Simulation summary

amorphous Al2O3 with 7.2 OH per nm², reaction [C2H3O2]* + MoF6 → F* + [C2H3O2]MoF5* at a full inhibitor layer of acetic acid (bound by AcOH + OH* → C2H3O2* + H2O; 5.4 per nm²), 1.11 nm² cell, gas at 10 Pa / transition-state theory on optB88-vdW//r2SCAN+rVV10 (remark: not checked against measurements; from a constrained structure, not a true saddle; one patch of a glass that a learned potential made; the constraint may raise the top; the reference layer relaxed to a lower form; the slab has a lower form; with estimated vibrations) / log10 of the forward rate constant from the adsorbed state (s⁻¹) at 400 °C: -4.6
(2×1)-reconstructed Si(100) surface with each dimer capped by one NH₂ and one H and all NH₂ on the same side of the row, band of the N-H stretch of NH bonded to Hf and Si (one mode per cell) at the reacting site after the step N-H* + HfCl4 → N-HfCl3* + HCl, cell covering 1.2 square nanometres / PBEsol (remark: the product may have lower forms) / harmonic vibrational wavenumber ν̃: 3315 cm^-1
adsorbate-free Ir (111) facet, reacted HCl (split into Cl (on Ir) and H (on Ir)), θ = 0.98 nm⁻² / r2SCAN on r2SCAN+rVV10 geometries (remark: other products may be lower) / adsorbate-modified work function: 5.36 eV
amorphous InGaZnO4 of low density (5.53 g/cm³), Zn atom (bonded to 4 O; 2.77 Å from the defect) at an O vacancy (charge +2; the missing O was bonded to 2 In and 1 Zn; nearest metals Zn at 2.8 Å, In at 2.9 Å, Zn at 3.2 Å, In at 3.3 Å and Ga at 3.6 Å) / r2SCAN (remark: such values missed their lab check; a learned potential made the glass) / zinc-67 quadrupolar coupling C_Q: 29.7 MHz / quadrupole asymmetry parameter η: 0.05
perovskite BaTiO₃ with 7 Ti replaced by Hf in a supercell of 8 formula units, single SQS cell clamped at its stress-free shape and volume, P4/m space group, pseudocubic setting with a ≤ b ≤ c, one domain, T = 0 K / LDA (remark: not checked against measurements; its symmetry isn't settled) / dielectric constant along c between fields of ±1 MV/cm: 71.6 / c-axis induced polarization at E = 1 MV/cm: 6.26 μC cm⁻² / Wst (1 MV/cm, E ∥ c): 2.76 J/cm³
deprotonation of [Zr(C₂H₄NO₂)(OH)₃(H₂O)] to [Zr(C₂H₄NO₂)(OH)₄]⁻ and H⁺ in aqueous solution, ligand, in any protonation state: glycinate / PBE0-D3(BJ)/SMD//B3LYP-D4 with no outer waters and a literature proton hydration energy (remark: the same calculation in ωB97M-V/SMD missed its lab check; the method's mean absolute error on like measurements is 4.1 log units) / acid dissociation exponent at 25 °C: 9.8
m-ZrO₂(-111) hydroxylated with 4.5 bridging OH nm⁻², MoCl5 adsorbed on a full inhibitor layer of butanethiol (bound by BuSH + OH* → C4H9S* + H2O; 3.0 per nm²), cell footprint 1.33 nm² / r2SCAN+rVV10 (remark: not checked against measurements) / molecular adsorption energy, E(surface + molecule) − E(surface) − E(molecule): -2.35 eV
isolated neutral Mo–Os diatomic system, lowest-energy state found, classical scattering from the repulsive branch, as a function of c.m. collision energy / scalar-relativistic ωB97M-V (remark: not checked against measurements) / diffusion cross-section Q⁽¹⁾ at E = 100 eV: 4.73 Å² / diffusion cross-section Q⁽¹⁾ at E = 300 eV: 3.24 Å² / diffusion cross-section Q⁽¹⁾ at E = 1000 eV: 1.95 Å² / diffusion cross-section Q⁽¹⁾ at E = 3000 eV: 1.09 Å²
NO adsorbed on Mo/Si-terminated tetragonal MoSi2(110) / optB88-vdW//rev-vdW-DF2 (remark: the same calculation in rev-vdW-DF2 missed its lab check; some starts fell apart, so it may be short-lived) / adsorption energy, with more negative values meaning stronger binding: -3.19 eV / E_f [NH₃(g)/H₂O(g)/H₂(g) reference]: 0.91 eV
hydroxylated m-HfO₂(001) (7.6 bridging OH/nm²) after adsorption of 3.8 HF/nm², removal of one surface atom as H2O(g), simulation cell with a 1.05 nm² cross-section parallel to the surface / RPBE//r2SCAN+rVV10 (remark: not checked against measurements; an upper bound) / energy of removal at the most favourable site found, using surface ligands where any are needed: 0.59 eV
gas-phase reaction ZnMe(NEt2) → ZnHMe + EtN=CHMe / ωB97M(2)//PBE0-D3(BJ) (remark: not checked against measurements) / Δ‡H at 298 K (one step): 171.9 kJ mol⁻¹
anatase TiO2, (001) film at -0.5% biaxial strain, space group I41/amd / PBEsol (remark: not checked against measurements) / frequency of the lowest optical mode at Γ in the 24-atom cell without LO-TO splitting: 69 cm^-1 / maximum optical phonon frequency at Γ (24-atom cell, LO–TO splitting neglected): 816 cm^-1
bare RuAl(110), F atom (bonded to Si, and to Ru of the surface) of intact adsorbed SiF4, coverage 1.00 per nm² / PBEsol ΔSCF on r2SCAN+rVV10 geometries (remark: not checked against measurements; partly dissociated, with a bond stretched by over 18%; at best metastable, as a reacted form is lower) / F 1s core-electron binding energy shift (ΔCEBE) relative to F bound to Si in an isolated SiF₄ molecule once the adsorbate-free substrate's work function is added: -4.39 eV
h-BN (#194), P replacing N (PN), chemical potentials referenced to the elemental phases / r2SCAN+rVV10 with HSE06 band edges (remark: not converged with the cell's size; not checked against measurements) / formation energy (EF = Eg/2): 5.46 eV / energetically most favorable charge state, Fermi level halfway between VBM and CBM: 0.00 e
vacancy-compensated antipolar Pbca-ZrO₂ (6.25 cation% La, 3.12 cation% Ti, 1.56% of O sites vacant), zero pressure, one Zr₂₉La₂TiO₆₃ SQS / PBEsol (remark: not checked against measurements) / E − E_Pca2_1: -6.9 meV per formula unit
amorphous phase of In-Ga-Zn-O with 2:2:1 cation stoichiometry, Zn atom (bonded to 4 O at 1.91 to 2.12 Å), melt-quench model no. 3, without defects / r2SCAN (remark: such values missed their lab check; a learned potential made the glass) / zinc-67 quadrupolar coupling C_Q: 20.9 MHz / quadrupole asymmetry parameter η: 0.65